First-principles data

We ran rev-vdW-DF2//r²SCAN+rVV10 on the reaction Hf(NH2)4* → Hf vacancy + Hf(NH2)4(g) at a top Hf atom (originally bonded to 6 F; already out on the surface, 6.3 Å from its lattice site) on HfO2(-111) (monoclinic, fluorinated surface, 18.3 F/nm²) (rebuilt surface, 1.31 nm² simulation cell) (remark: not checked against measurements; the surface has many rebuilt forms, and lower ones may exist; the surface is metastable, as it has a lower form) and found that its desorption energy of the etch product is 3.45 eV.

We ran r²SCAN+rVV10 on the reaction Zn(HCOO)2* → Zn(HCOO)2(g) at the added Zn atom (originally bonded to 5 F) on ZnF2(110) with one added ZnF2 unit (1.65 nm^2 surface supercell) (remark: not checked against measurements) and found that its desorption energy of the etch product is 3.18 eV.

When the reaction Cu(SMe2)2* + 2 Cl* → Cu vacancy + CuCl2(SMe2)2(g) at a top Cu atom (originally bonded to 4 Cl) on CuCl2(001) (1.67 nm² cell) is calculated with RPBE//r²SCAN+rVV10 (remark: not checked against measurements; a lower magnetic state may exist; a state may be metastable; its electronic state is in doubt), the desorption energy of the etch product is -0.28 eV.

When the reaction Ga(dmae)* + 2 F* → Ga vacancy + GaF2(dmae)(g) (dmae = 2-dimethylaminoethoxide) at a top Ga atom (originally bonded to 5 F) on GaF3(01-12) at its fivefold site (2.01 nm² cell) is calculated with RPBE//r²SCAN+rVV10 (remark: not checked against measurements), the desorption energy of the etch product is 1.60 eV.

When the reaction Al(py)* + 3 F* → Al vacancy + AlF3(py)(g) (py = pyridine) at a top Al atom (originally bonded to 5 F) on amorphous AlF3 (1.39 nm^2 surface supercell) is calculated with RPBE//r²SCAN+rVV10 (remark: not checked against measurements; one site of one small amorphous model), the desorption energy of the etch product is 1.30 eV.

When the reaction YCl3(NH3)2* + 3 H* (on O) → Y vacancy holding 3 H + YCl3(NH3)2(g) at a top Y atom (originally bonded to 5 O) on clean Y2O3(111) surface of the bixbyite phase (1.94 nm^2 surface supercell) is calculated with rev-vdW-DF2//r²SCAN+rVV10 (remark: not checked against measurements; a state may be metastable), the desorption energy of the etch product is 5.20 eV.

When the reaction La(N2H4)* + 3 Cl* → La vacancy + LaCl3(N2H4)(g) at a top La atom (originally bonded to 8 Cl) on LaCl3 (10-10) surface (1.96 nm^2 surface supercell) is calculated with r²SCAN+rVV10 (remark: not checked against measurements), the desorption energy of the etch product is 4.87 eV.

When the reaction Co(NMe3)* + 2 Cl* → CoCl2(NMe3)(g) at the added Co atom (originally bonded to 4 Cl) on CoCl2(10-14) with one added CoCl2 unit (1.49 nm² cell) is calculated with RPBE//r²SCAN+rVV10 (remark: not checked against measurements; its electronic state is in doubt), the desorption energy of the etch product is 0.49 eV.

We ran r²SCAN+rVV10 on the reaction HfH4* → HfH4(g) at the added Hf atom (originally bonded to 6 F) on HfF4(100) with one added HfF4 unit (1.52 nm^2 surface supercell) (remark: not checked against measurements) and found that its desorption energy of the etch product is 3.96 eV.